[PET-OMat-S (machine-learned potential)] Ta2CAl (11-20) surface (R-3m, #166), t_film = 7.7 Å: specific surface energy = 2.4 J m-2
[PBE+D3(BJ)] Ga2TeSe (R3m, #160), two-dimensional structure, 2L (remark: doubtful): electron affinity (EA) = 3.9 eV
[PBE] ZnLi, (111)-oriented slab, thickness ≈ 14 Å: electronic DOS in a window of about ±0.2 eV centered on the Fermi energy = 0.392 states/eV per atom
[PBEsol] Ti2FeS4 (001) surface (C2/m, #12), t_film = 5.0 Å (remark: doubtful: it includes the strain energy of another functional's geometry): specific surface energy = 1.7 J m-2
[LDA] CsAlO2 (Fd-3m), Zn substituting for Al, 1 in 8: unit-cell edge length a = 8.055 Å, average bond length at the dopant site (4 nearest neighbors) = 1.898 Å, relative change in mean atomic volume = 0.341 %
[HSE06@PBE] GaBP2 (11-20) surface (P3m1, #156), t_film = 3.5 Å: electron affinity (EA) = 4.1 eV
[PBE] Bi2AgLiI8 (C2/m, #12) (remark: doubtful: the cell and its end members may not have kept one structure): ΔE_mix vs. Imma AgBiI4 and Imma LiBiI4 = 0.791 meV per atom
[PBE] Ni3Cs2Se4 (Fmmm, #69): formation enthalpy = -0.7 eV/atom
[PBEsol] InGa4Sb5 (Cm), neutral Ga vacancy (site 3 of 4), 30-atom cell, from the pure elements: formation enthalpy = 1.9 eV
[PBEsol] hexagonal ReB2 (10-10) surface (P6_3/mmc, #194), t_film = 7.5 Å: electronic DOS in a window of about ±0.2 eV centered on the Fermi energy = 0.307 states/eV per atom
[r2SCAN] Co3CrSi4 (R3, #146), neutral vacant silicon site (next to 6 Co, 1 Cr and 6 Si), 32-atom supercell, elemental reference states (remark: doubtful: it includes the strain energy of another functional's geometry): formation enthalpy = 2.0 eV
[PBE] Cd2BeSSe2 (Imm2, #44) (remark: without LO-TO splitting): ω_max(Γ) = 468 cm⁻¹
[PBE+rVV10L] BeGeAs2 (11-20) surface (R3m, #160), t_film = 3.8 Å: calculated E_gap = 0.9 eV
[LDA] Mn2LaSi2 (I4/mmm, #139): calculated E_gap = 0.0 eV
[RPBE] ScIn2Al3N6 (P3m1) (remark: doubtful: it includes the strain energy of another functional's geometry): formation enthalpy = -0.7 eV/atom
[PBE+D3(BJ)] InTe (P6_3/mmc, #194), neutral tellurium-on-indium antisite defect, Te-rich limit, 32-atom supercell (remark: doubtful): formation enthalpy = 1.0 eV
[PBEsol] InGa3B2P6 (P3m1), neutral H interstitial, 36-atom cell: max. displacement of host atoms = 0.669 Å
[LDA] Bi6Te6Se2S, two-dimensional structure (remark: doubtful: it includes the strain energy of another functional's geometry): formation enthalpy = -0.2 eV/atom
[rVV10] alpha-SnSe (Pnma, #62), two-dimensional structure, layer count 1: calculated direct gap Eg,dir = 0.997 eV; vs measured: bulk SnSe (orthorhombic, Pnma): smallest direct gap 1.2 eV (300 K)
[PET-OMAD-S (machine-learned potential)] AlGa3P2As2 (010) surface (Cm, #8), t_film = 5.9 Å: specific surface energy = 0.8 J m-2
[rev-vdW-DF2] HfWSe4 (Cm, #8), two-dimensional structure, 2L: electronic DOS in a window of about ±0.2 eV centered on the Fermi energy = 0.540 states/eV per atom
[r2SCAN] Sr2SnS4 (Ama2), neutral Sr vacancy (7-fold site), 28-atom cell, from the pure elements: formation enthalpy = 6.6 eV
[optB86b-vdW] TiBiO3 (R-3c, #167): mean atomic volume = 12 A^3/atom
[LDA] TiS2 (P-3m1), sheet, 5 layers: electronic DOS in a window of about ±0.2 eV centered on the Fermi energy = 0.205 states/eV per atom